First-principles data

amorphous Ga-Zn oxide (Ga:Zn = 1:1), Ga atom (bonded to 4 O; 3.40 Å from the defect) at interstitial H (charge -1; as H on metal; nearest metals Zn at 1.6 Å, Zn at 1.8 Å, Ga at 3.1 Å, Ga at 3.1 Å and Zn at 3.3 Å); r2SCAN meta-GGA (remark: such values missed their lab check; a learned potential made the glass; usually not the lowest form at this charge); ⁷¹Ga quadrupolar coupling constant C_Q 21.0 MHz; electric field gradient asymmetry parameter 0.64
decomposition of adsorbed SiF4 to adsorbed SiF3 and adsorbed F on silicon-terminated tetragonal WSi2(112) with 14.5 extra silicon atoms preadsorbed per square nanometer, simulation cell of 1.24 nm² in the surface plane; RPBE//rev-vdW-DF2 (remark: the barrier may be far too high, as the path may not begin at the reactant's lowest pose; the search may have missed a lower arrangement of the layer; DFT didn't follow the whole path); TS energy vs. gas-phase reactant 1.12 eV; transition-state energy relative to that on the clean surface, both referenced to the gas phase -0.27 eV
hexagonal La2O3 with a bare (0001) surface, F atom (in F5Mo; bonded to Mo, and to 2 La of the surface; F-Mo 1.93 Å, F-surface La 2.84 to 2.87 Å; one of 2 alike) of reacted MoF6 (split into F5MoO (with O from the slab, on La) and F (on La)), coverage 0.83 × 10¹⁴ cm⁻²; HSE06 ΔSCF on r²SCAN+rVV10 geometries (remark: not checked against measurements; other products may be lower; a little less sure, as it converged slowly); F 1s binding energy shift relative to F bonded to Mo in gas-phase MoF6 -2.24 eV
Ir(111), with a quarter layer of O in fcc hollows (2×2), C atom (bonded to H and C, and to O of the surface) of intact adsorbed C2H2, coverage 0.98 per nm²; RPBE ΔSCF on r²SCAN+rVV10 geometries (remark: a bond of the surface opens); C 1s binding energy (referenced to the Fermi level, calibrated to one measured line) 284.99 eV
Y- and W-codoped o-Hf0.5Zr0.5O2 (Pca2₁), Y at 6.25% and W at 3.12% of the cation sublattice, fully relaxed, single Zr15Hf14Y2WO64 SQS; r²SCAN+rVV10; mean Y charge state from Bader partitioning, positive for electron loss 2.25 e; mean Hf charge state from Bader partitioning, positive for electron loss 2.73 e; mean Zr charge state from Bader partitioning, positive for electron loss 2.69 e; mean W charge state from Bader partitioning, positive for electron loss 3.14 e; mean O charge state from Bader partitioning, positive for electron loss -1.35 e
nickel monoaluminide (NiAl) (Pm-3m), vacancy-mediated migration of Ca, Ca_Ni + V_Ni start, lowest-energy pair with Ca on the Al site, rich limits from the elemental phases or spontaneous vacancy formation, competing phases ignored; RPBE on r²SCAN geometries (remark: the same calculation in r2SCAN missed its lab check; may not be converged with the cell's size; an upper bound; diffusion in real samples may be far faster); activation energy of diffusion with equilibrium vacancies, Ni-rich 3.29 eV; activation energy of diffusion with equilibrium vacancies, Al-rich 2.25 eV
the reaction SiF2N(CH3)2* → SiFN(CH3)2* + F* on Ni/Si-terminated NiSi(010) (axes b < a < c); optB88-vdW//rev-vdW-DF2 (remark: the same calculation in rev-vdW-DF2 missed its lab check); activation energy (Ea) relative to the adsorbed reactant state 0.52 eV
perovskite SrHfO3 with 2 Bi for Sr and 1 Sr vacancy in 8 formula units, lowest arrangement found, stress-free, space group Pm, pseudocubic axes a ≤ b ≤ c; r²SCAN+rVV10 (remark: not checked against measurements; includes local shifts around the defects); polar displacement parallel to a averaged over hafnium sites 0.000 Å; mean polar off-centring of hafnium along the b axis 0.019 Å; mean polar displacement Δ_Hf along c 0.037 Å